DFT results

Task: estimate the AM05 result for MnSn2 (space group I4/mcm).
Answer: electronic density of states near the Fermi level (within about 0.4 eV) 0.660 states/eV per atom, spin polarization near the Fermi level -27.22 % and max. atomic spin moment ms 2.392 Bohr magnetons
When it is measured, the ordered moment is 2.33 μB (for Mn).

Task: estimate the PBEsol result for InAlS3 (space group R3c).
Answer: single-crystal elastic constant C33 137.5 GPa, single-crystal elastic constant C44 34.22 GPa, maximum zone-centre vibrational frequency of the computational cell 366.2 1/cm, Hill-averaged Poisson ratio 0.306, longitudinal sound velocity vl (polycrystalline) 5.854 km/s and polycrystalline shear wave velocity 3.096 km/s

Task: estimate the LDA result for the (100) surface of GaAlP2 (space group P-4m2) (5.8 Å film).
Answer: E_surf 1.10 J m-2

Q: What does PBEsol give for an isolated sheet of Hf₃Se₂S₄?
A: The average two-dimensional elastic modulus E2D is 77.15 N/m.

Q: What does PET-OMat-S+D3(BJ) (machine-learned potential) give for an isolated sheet of BiSbSeTe₂ (space group R3m) (3L)?
A: The cleavage energy is 0.40 J m-2.

Task: estimate the PBE result for Na2TaNbO6 (space group C2) (remark: doubtful).
Answer: electron effective mass 2.51 m₀

Task: estimate the LDA result for the (112̄0) face of ordered SnSi₁.₅Ge₁.₅C (space group R3m) (slab thickness = 3.7 Å) (remark: doubtful: it includes the strain energy of another functional's geometry).
Answer: E_surf 0.62 J m-2

Q: What does PBEsol give for the (001) surface of MnGe (space group P213) (7.0 Å film) (remark: doubtful)?
A: The electronic density of states near the Fermi level (within about 0.2 eV) is 0.741 states/eV per atom.